| Formula | Space group | System | Method | Remark | Energy barrier for H₂O dissociation from the molecularly adsorbed state with the chosen functional [eV] |
|---|---|---|---|---|---|
| La3AlO6 | Cmc21 | (110) surface | r2SCAN | on (110), O next to La, H to La and O | 0.10 |